Formula, Space group, System, Method, Result
RhAl2Ni, P3m1, -, DFT-r2SCAN, density of states N(E) averaged over approximately E_F ± 0.2 eV 0.608 states/eV per atom; mean magnitude of the group velocity on the Fermi surface 3.928 10⁵ m/s
ScGaGeO, R-3m, with the lattice vectors of ScAlGeO, DFT-PBEsol, density of states N(E) averaged over approximately E_F ± 0.2 eV 0.123 states/eV per atom